Calculated properties

## intermetallic MnPd2Cu5 (Pbam)
DFT (r2SCAN) results
B0: 157 GPa

## Mn3Ni2RhP3 (manganese nickel rhodium phosphide) (Amm2)
DFT (r2SCAN) results
γ (most stable face and termination): 1.26 J m⁻²
work function ϕ of the energetically favoured termination of the easiest-to-form crystal face: 4.42 eV